First-principles data

compound	system	functional	remark	result
amorphous multicomponent oxide with In, Ga and Zn cations in a mole ratio of 2:3:1	Ga atom (bonded to 4 O; to 5 O without the defect; 2.06 Å from the defect) at an O vacancy holding one H (charge +1; as H on metal; the missing O was bonded to 1 In, 1 Ga and 2 Zn; nearest metals Zn at 1.9 Å, Zn at 2.0 Å, Ga at 2.1 Å, In at 2.4 Å and In at 3.3 Å)	r2SCAN	such values missed their lab check; a learned potential made the glass	⁷¹Ga quadrupole coupling C_Q (eQV_zz/h) 45.3 MHz; electric-field-gradient (EFG) asymmetry η 0.18
gaseous CHBr3	name: tribromomethane	binary-encounter-Bethe (BEB) theory on Hartree-Fock orbitals with an ωB97M-V threshold	this method missed its lab check	maximum total electron ionization cross section σ_max 13.6 Å²
polar orthorhombic (Pca21) Hf0.5Zr0.5O2 with La on 6.25% of the cation sites and Ta on 6.25% of the cation sites	(001) film at +2% biaxial strain, one quasi-random Hf14Zr14La2Ta2O64 cell, single domain, axis 1 the long one and 3 along the polarization as counted from fluorite	r2SCAN+rVV10	not checked against measurements	effective piezoelectric coefficient d33,f of a clamped film along the film normal -7.72 pm/V
fluorinated (1̄11)-oriented slab of monoclinic ZrO₂ with 18.0 × 10¹⁴ fluorine atoms per cm²	reaction Zr(CF3COO)2* + 2 F* → Zr vacancy + ZrF2(CF3COO)2(g) at a top Zr atom (originally bonded to 6 F; already out on the surface, 6.4 Å from its lattice site), in a rebuilt form of the surface, 1.33 nm² cell	r2SCAN+rVV10	not checked against measurements; the surface has many rebuilt forms, and lower ones may exist; the surface is metastable, as it has a lower form	desorption energy of the etching product 3.70 eV
the reaction Mo((CH3)3CN)2Cl2* → Mo((CH3)3CN)Cl2* + (CH3)3CN* on Mo(110) precovered with 2.3 (CH3)3CN per nm²	1.75 nm² cell	harmonic transition-state theory on r2SCAN+rVV10//rev-vdW-DF2	the same calculation in rev-vdW-DF2 missed its lab check on clean surfaces' barriers; it may split as it lands; the barrier may be too high, as the path starts above the reactants' lowest state; may be too fast, as any rise to the separated fragments isn't counted	log10 of the forward rate constant in s⁻¹ at 200 °C -4.0; log10 of the forward rate constant in s⁻¹ at 300 °C -1.1; log10 of the forward rate constant in s⁻¹ at 400 °C 0.8
monoclinic (P21/c) ZrO2 with Mg on 6.25% of the cation sites and Ta on 12.5% of the cation sites	stress-free, one quasi-random Zr26Ta4Mg2O64 cell	r2SCAN	-	average clamped static dielectric constant 20.7; smallest principal static relative permittivity, strain-clamped 17.0; intermediate principal value of the clamped static dielectric tensor 21.5; largest principal static dielectric constant at fixed strain 23.5
m-HfO₂	nearest-neighbor C(O)–W(Hf) pair, charge -2, spin 1, on the O site with 4 Hf at a mean 2.20 Å, about C1 symmetry, nucleus: W with 1 C at 2.04 Å and 6 O at 2.07 to 2.23 Å, part of the defect and with the most spin	r2SCAN on HSE06 geometries	transition-metal guests' couplings missed their lab check; the orbital term is left out, and may be large; the isotropic part lacks core polarization; in a test radical the isotropic part was over 25% off the all-electron value	anisotropic ¹⁸³W hyperfine coupling constant b (A∥ = a + 2b) -7.63 MHz
perfect crystal of fcc Cu	pulled normal to (410) at 0 K with the lateral lattice held and no shear, in its smallest cell, which allows no slip, tension positive	r2SCAN	-	normal stress at 0% strain 0.0 GPa; normal stress at 3% strain 5.5 GPa; normal stress at 6% strain 10.2 GPa; normal stress at 9% strain 14.1 GPa; normal stress at 12% strain 17.2 GPa; normal stress at 15% strain 19.7 GPa
gas-phase reaction YCl2(OMe) → YCl2 + OMe	-	a collision-limit estimate on PBE0-D3(BJ)	not checked against measurements	log10 of an upper bound on the high-pressure rate constant in s⁻¹ at 200 °C -33.8; log10 of an upper bound on the high-pressure rate constant in s⁻¹ at 300 °C -24.7; log10 of an upper bound on the high-pressure rate constant in s⁻¹ at 400 °C -18.3
slab of hexagonal wurtzite Al₀.₆₇Sc₀.₃₃N(0001) in contact on both sides with the (0001) surface of short-circuited cobalt electrodes	8 cation planes thick, ordered alloy with zigzag chains of the rarer cation, hcp Co strained to fit the film, abrupt single-domain model, planes counted from the interface that the polarization points away from	r2SCAN+rVV10	not checked against measurements; an electrode reconstructed	layer-resolved density of states at EF for cation layer 7 0.0072 per eV per cation; layer-resolved density of states at EF for cation layer 8 0.027 per eV per cation
Si₂H₆ adsorbed on the I-precovered (5.6 nm⁻²), Si-terminated (112) surface of tetragonal MoSi₂	1.24 nm² cell	RPBE//rev-vdW-DF2	the same calculation in rev-vdW-DF2 missed its lab check on clean surfaces; the surface itself rearranges; the search may have missed a lower arrangement of the layer	adsorbate binding energy (negative = attractive) 0.30 eV; change in E_ads with respect to the pristine surface (positive = less strongly bound) 0.10 eV
amorphous multicomponent oxide with In, Ga and Zn cations in a mole ratio of 1:3:2	Zn atom (bonded to 4 O; 2.81 Å from the defect) at an O vacancy with one H 2.6 Å away (charge -1; as H on metal; the missing O was bonded to 1 Ga and 3 Zn; the metals nearest to the vacant site are Ga at 1.5 Å, Zn at 1.7 Å, Zn at 1.8 Å, Zn at 3.0 Å and Ga at 3.3 Å)	HSE06 on r2SCAN geometries	such values missed their lab check; a learned potential made the glass; metals trap two of the electrons, and in HSE06 such forms are almost never as stable as charge +1	⁶⁷Zn quadrupole coupling C_Q (eQV_zz/h) 40.3 MHz
dissociation step [Mn(C₅H₇O₂)(H₂O)₄]⁺ = [Mn(C₅H₇O₂)(OH)(H₂O)₃] + H⁺ (aqueous)	ligand, in any protonation state: acetylacetonate	ωB97M-V/SMD//B3LYP-D4 with 12 explicit outer waters	this method missed its lab check; the method's mean absolute error on like measurements is 1.6 log units	dissociation constant (pKa, 25 °C) 9.8; standard reaction Gibbs energy at 25 °C 55.9 kJ/mol
N_O near the a-Al₂O₃/a-InGa₃Zn₂O₈ interface	0.2 Å into the amorphous InGa3Zn2O8 from interface 1, at a site bonded to 1 Al + 1 Ga + 1 Zn	HISS	one site in one model; shallow levels aren't counted; a nearby site is lower; a lower state of another sort isn't counted; includes a wider rearrangement of the stack; a more oxidized form may be more stable; its depth differs with its charge	energetically favored charge state with the Fermi level at the top of the valence band of amorphous InGa₃Zn₂O₈ 5 e; stable charge q with the Fermi energy at the amorphous InGa₃Zn₂O₈ conduction-band edge -1 e
surface reaction CCCHCHO_ads → CHCHCC_ads + O_ads on single-crystal Rh(100)	-	rev-vdW-DF2	this method missed its lab check	forward activation barrier from the adsorbed reactant 1.21 eV
RuCl₂(CO)₃* → RuCl(CO)₃* + Cl* on Ru/Si-terminated RuSi(110) (CsCl-type) with 4.1 I per nm² already adsorbed	0.97 nm² cell	rev-vdW-DF2	this method missed its lab check on clean surfaces' barriers; any barrier to entering the layer is left out	ETS relative to the gas-phase reactant -0.93 eV